{"formula": "Ba3La4O9", "sg": "R3", "xc": "DFT-r2SCAN", "elastic constant (C11) [GPa]": 147, "elastic constant (C12) [GPa]": 81.6, "elastic constant (C13) [GPa]": 58.4, "elastic constant (C33) [GPa]": 154, "elastic constant (C44) [GPa]": 23.4, "elastic constant (C14) [GPa]": 1.5}